{"compound": "Al2InGa3As2Sb4", "space_group": "C2", "method": "DFT-r2SCAN", "ρ_calc [g/cm³]": 6.217, "average nearest-neighbor distance ⟨d_NN⟩ [Å]": 2.721, "a-axis length [Å]": 3.116, "lattice parameter b [Å]": 22.93, "lattice constant c [Å]": 7.585, "lattice parameter β (conventional cell) [deg]": 90.13}
{"compound": "NbW3Si8", "space_group": "P4/mmm", "system": "neutral vacancy on the Si sublattice (site 2 of 4), supercell size: 48 atoms, reference: pure elements", "method": "DFT-r2SCAN", "energy of formation [eV]": 2.8}